Calculated properties

Be8Se5O3 in Cm, No. 8 by DFT (PBEsol) (remark: doubtful: the cell and its end members may not have kept one structure) → energy relative to the composition-weighted average of BeO and BeSe in their P63mc forms 287.4 meV/atom